First-principles data

CaTiSiO5 [C2/c] by r2SCAN -> modulus of elasticity in shear (isotropic) 76.0 GPa, polycrystalline elastic modulus E 192 GPa, ν (polycrystalline) 0.265, stiffness matrix element C13 65.2 GPa, stiffness matrix element C44 54.3 GPa, stiffness matrix element C66 73.0 GPa